[ωB97X-D3(BJ)] bimolecular gas-phase exchange WOCl₄ + AlH₃ → WH(O)Cl₃ + AlH₂Cl: length of the newly formed W–H bond in the first product = 1.69 angstrom, Mayer bond order of the new W-H bond in the first product = 0.91, Hirshfeld atomic charge of tungsten in product 1 = 0.64 e, distance between the newly bonded Al and Cl atoms in the second product = 2.10 angstrom, Mayer bond index for the Al-Cl bond formed in the second product = 1.18, Hirshfeld partial charge q(Al) in the second product = 0.52 e
[r2SCAN + Boltzmann transport with a constant mean free path] NbRh3 (space group Pm-3m), r2SCAN structure (remark: not checked against measurements): three-axis average of the transverse orbital MR at a field-mean free path product of 100 T nm = 0.31 %, three-axis average of the transverse orbital MR at a field-mean free path product of 1000 T nm = 20 %, three-axis-averaged longitudinal orbital magnetoresistance at Bλ = 100 T·nm = 0.057 %, three-axis-averaged longitudinal orbital magnetoresistance at Bλ = 1000 T·nm = 1.2 %
[CCSD(T)//ωB97X-D3(BJ)] gas-phase dissociative electron attachment e⁻ + Zr(OMe) → Zr⁻ + OCH3 (remark: not checked against measurements; an atom's spin-orbit lowering may be too small): thermochemical threshold at 0 K = 4.63 eV
[ωB97M-V//ωB97X-D3(BJ)] AlBr₂(C₂H₄)⁻ + Br dissociation channel of isolated AlBr₃(C₂H₄)⁻ (remark: not checked against measurements): ΔE of dissociation at 0 K = 3.37 eV
[HSE06 on r2SCAN geometries] reduced-density amorphous InGaZnO₄ (ρ = 4.75 g cm⁻³), O atom (of a hydroxyl; neighbours Zn at 2.00 Å (which has 4 O), In at 2.33 Å (5 O), In at 2.48 Å (4 O); H at 0.971 Å; 0.97 Å from the defect) at interstitial H (charge -1; as a hydroxyl; nearest metals Zn at 2.5 Å, In at 2.8 Å, Ga at 2.9 Å, In at 2.9 Å and Ga at 3.5 Å) (remark: such values missed their lab check; a learned potential made the glass; it may ionize in a larger cell; metals trap two of the electrons, and in HSE06 such forms are almost never as stable as charge +1; includes a lasting rearrangement of the glass): ¹⁷O NMR quadrupolar coupling parameter C_Q = -6.39 MHz, quadrupole asymmetry parameter η = 0.22
[r2SCAN-D4//ωB97X-D3(BJ)] gaseous MoCp(NH2)2⁻, triplet, anion of: diamido(cyclopentadienyl)molybdenum (remark: the singlet is spin-contaminated, so the true gap may differ much; a ground state's spin is unsure): singlet–triplet electronic energy gap (E_S − E_T) = 0.05 eV
[HSE06] rutile SnO₂, silver interstitial defect (remark: a lower state may be missing; this method missed its lab check on levels): ZPL position for electron capture by a center of charge +2 = 1.61 eV, Franck–Condon relaxation energy on electron trapping by the +2 charge state = 1.12 eV, average vibrational quantum for electron capture by a centre of charge +2 = 58 meV, classical barrier for electron capture by multiphonon emission at a center of charge +2 = 0.05 eV
[r²SCAN] amorphous In-Ga-Zn oxide (In:Ga:Zn = 1:2:1), O atom (bonded to 1 In, 1 Ga and 1 Zn; 2.88 Å from the defect) at an O vacancy holding two H (charge +2; as one H on metal and a hydroxyl; the missing O was bonded to 1 In, 2 Ga and 1 Zn; nearest metals Ga at 1.7 Å, Ga at 2.2 Å, In at 2.4 Å, Zn at 2.5 Å and Zn at 3.6 Å) (remark: not checked against measurements; a learned potential made the glass; without the cell's charged background, about 0.2 eV higher per unit of positive charge; with the core hole its sign may differ): ΔE_B(O 1s, initial state) with respect to the pristine-film O average = -0.56 eV, O 1s binding energy shift in the initial-state approximation, relative to the same atom without the defect = -0.11 eV
[ωB97M-V//r2SCAN+rVV10] otherwise H-covered Si(001)-2×1, reaction H2O(g) → OH* + H* (dissociative adsorption) at neighbouring atoms of two dimers in one row (bare Si and bare Si), 2.36 nm² cell (remark: r2SCAN+rVV10 missed its lab check on barriers): activation energy from the adsorbed state = 0.16 eV, TS energy vs. separated reactants = -0.81 eV, reverse activation energy = 2.42 eV
[DD-PBE0 on r2SCAN geometries] interstitial Mo in amorphous Nb₂O₅, mean over cells' lowest sites (remark: not checked against measurements; a learned potential made the glass): charge-state transition level (6+/5+) referenced to the VBM = 2.64 eV, charge-state transition level (5+/2+) referenced to the VBM = 3.49 eV, charge-state transition level (2+/+) referenced to the VBM = 3.51 eV, charge-state transition level (+/0) referenced to the VBM = 3.84 eV
[r2SCAN+rVV10] amorphous HfSiO4, reaction Si-O + H2O → Si-OH + H-O of one molecule with one Si-O bond, at one 1.65 Å bond picked for a low transition state, with the attacked Si bonded to 4 O, and the leaving O to 1 Si and 2 Hf at angles of 102° and 127° to the bond (remark: a learned potential made the glass; other bonds change too; the attacked bond doesn't fully break): zero-point energy correction to the reaction energy (relative to the free gas and the empty glass) = 0.12 eV
[transition-state theory on HSE06-D3(BJ)//r2SCAN+rVV10] a-HfO₂ slab with 6.7 surface OH per nm², reaction O-[C3H9Si]* + Hf(NMe2)4 → O-Hf(NMe2)3* + [C3H9Si]NMe2 (Hf(NMe2)4 = tetrakis(dimethylamido)hafnium) at a full inhibitor layer of methoxytrimethylsilane (bound by SiMe3(OMe) + H* → SiC3H9* + CH4O; 2.5 per nm²), less one molecule per cell,, 1.19 nm² cell, gas at 10 Pa (remark: not checked against measurements; one patch of a glass that a learned potential made; with estimated vibrations): log10(net TOF / s⁻¹) at 150 °C, without competing reactions = -14.4, log10(net TOF / s⁻¹) at 250 °C, without competing reactions = -13.2, log10(net TOF / s⁻¹) at 350 °C, without competing reactions = -12.3
[HSE06] quartz (SiO₂) (space group P3₂21, No. 154), silver on the silicon site, in its lowest form at each charge (remark: depends on the cell's size; not checked against measurements): pressure derivative of the (-1/-2) level position above the valence-band maximum = -37 meV/GPa, pressure derivative of the (-1/-2) level depth below the conduction-band minimum = 142 meV/GPa
[ωB97M-V/SMD//B3LYP-D4] wet-etch step in which aqueous HF₂⁻ breaks the Si-O bond of the SiO₂ cluster model Si(OSiH₃)F₂-OSiH₃, 3 further explicit waters, etchant at 1 mol/L, associative path (remark: this method missed its lab check): electronic energy of the reactant complex relative to the isolated reactants = -43.6 kJ mol⁻¹, electronic energy of TS1 (Si–F bond formation) relative to the isolated reactants = -46.4 kJ mol⁻¹, electronic energy ΔE of the first intermediate (an adduct) with the separated reactants as zero = -74.6 kJ mol⁻¹, electronic energy of the second transition state relative to the separated reactants (Si-F forms and 3 H transfers) = -48.8 kJ/mol, ΔE_elec of INT2 (adduct) vs. separated reactants = -87.3 kJ mol⁻¹, electronic energy ΔE of the third reaction intermediate (adduct) measured from the separated reactants = -91.9 kJ mol⁻¹
[harmonic transition-state theory on optB88-vdW//rev-vdW-DF2] H₂* dissociation to 2 H* on Mo(110) pre-covered with 10.7 O atoms/nm², 1.12 nm² cell (remark: the same calculation in rev-vdW-DF2 missed its lab check on clean surfaces' barriers; the layer rearranges into a lower form than its reference; the layer has a lower arrangement that the search missed): log10 of the backward rate constant in site⁻¹ s⁻¹ at 300 °C and unit coverages = 6.1
[PBEsol on r2SCAN geometries] initially bare TiN(100), then modified (N replaced by 3 F: 1.4 per nm²), recoil ejection of F from the surface, kick along the outward normal to the F atom, which has 1 F-Ti bond to the surface and is outermost, 0.71 nm² cell at 0 K (remark: not checked against measurements): single-point removal energy of neutral F with no geometry optimization = 6.25 eV
[PBEsol on HSE06 geometries] zinc-blende SiGe (space group F-43m), C on Si's site next to a vacancy of Si, an ordered alloy, charge -1, spin 1/2, about Cs symmetry, nucleus: Si with 4 Ge at 2.39 to 2.45 Å, 2.42 Å from the atom with the most spin, mean of 2 alike (remark: the ground state is unsure; may be spin-contaminated; the isotropic part lacks core polarization): isotropic hyperfine constant a(²⁹Si) = -6.56 MHz, ²⁹Si anisotropic hyperfine parameter b (with A∥ = a + 2b) = -1.58 MHz
[transition-state theory on rev-vdW-DF2//r2SCAN+rVV10] clean Cu(111) surface, reaction [C6H5S]* + Ru(EtCp)2 → EtCp* + [C6H5S]Ru(EtCp) (Ru(EtCp)2 = bis(ethylcyclopentadienyl)ruthenium) at a full inhibitor layer of benzenethiol (bound by PhSH → C6H5S* + ½ H2; 5.4 per nm²), 1.48 nm² cell, gas at 10 Pa (remark: not checked against measurements; a surface atom is drawn up, over an unknown barrier; an inhibitor lifts off the surface, over an unknown barrier; an unconfirmed saddle; with estimated vibrations): log10 of the surface reaction rate constant relative to the adsorbed state, k in s⁻¹, T = 250 °C = -11.2
[HSE06+rVV10 on r2SCAN+rVV10 geometries] one Mn atom on free-standing monolayer h-BN with an isolated B vacancy, rim-substituted by 3 O atoms, where it lands, in a periodic sheet of 71 atoms: absolute HOMO level on the vacuum scale, atom side = -3.71 eV, E_LUMO vs. vacuum level on the side with the atom = -1.50 eV
[r²SCAN] La- and Ta-codoped o-Hf₀.₅Zr₀.₅O₂ (Pca2₁), La at 3.12% and Ta at 3.12% of the cation sublattice, stress-free, one quasi-random Hf15Zr15LaTaO64 cell, uniform polarization reversal through the tetragonal structure (remark: not checked against measurements): polarization reversal barrier = 66.9 meV per formula unit, ΔE(reversed − initial), same dopant site occupancy = -3.0 meV per formula unit, P_s along c (ΔP/2) = 50.7 μC/cm2
[PBEsol + Boltzmann transport with a constant mean free path] Mo₃Pd₂N (molybdenum palladium nitride) (space group P4₁32, No. 213), r2SCAN structure (remark: the same calculation in r2SCAN missed its lab check; the mean Hall coefficient's sign depends on the scattering that is assumed): apparent carrier density 1/(e·abs(⟨R_H⟩)) at 295 K = 12.2 ×10²² cm⁻³, μ_H(295 K) per nm of mean free path = 0.101 cm²/(V s)
[r2SCAN + Boltzmann transport with a constant mean free path] Sr-Au compound SrAu₂ (space group Imma, No. 74), r2SCAN structure, axes a < b < c (remark: this method missed its lab check): normal Hall coefficient at 295 K (low field along a, negative for n-type conduction) = -3.54 ×10⁻¹⁰ m³/C, ordinary R_H (B ∥ b, B → 0, 295 K) = -1.62 ×10⁻¹⁰ m³/C, 295 K low-field ordinary Hall coefficient (B along c, electrons negative, holes positive) = -3.93 ×10⁻¹⁰ m³/C, direction-averaged initial slope dρ_H/dB of the ordinary Hall resistivity at 295 K (negative if electron-like) = -3.03 ×10⁻¹⁰ m³/C
[HSE06 on r2SCAN geometries] amorphous In-Ga oxide (In:Ga = 1:2), O atom (neighbours Ga at 1.80 Å (which has 4 O), Ga at 1.97 Å (5 O), In at 2.16 Å (6 O), In at 2.30 Å (5 O); 2.64 Å from the defect) at interstitial H (charge -1; as H on metal; nearest metals In at 1.9 Å, In at 1.9 Å, Ga at 2.7 Å, Ga at 2.8 Å and Ga at 3.3 Å) (remark: such values missed their lab check; a learned potential made the glass; usually not the lowest form at this charge; the sign means little, as η is near 1): ¹⁷O NMR quadrupolar coupling parameter C_Q = 2.89 MHz, quadrupole asymmetry parameter η = 0.88
[a collision-limit estimate on ωB97M-V//PBE0-D3(BJ)] gas-phase reaction MoCl(NMe2)4 → MoCl(NMe2)3 + NMe2 (remark: not checked against measurements): maximum possible log10 k∞ at 200 °C, k∞ in s⁻¹ = 1.0, maximum possible log10 k∞ at 300 °C, k∞ in s⁻¹ = 4.1, maximum possible log10 k∞ at 400 °C, k∞ in s⁻¹ = 6.3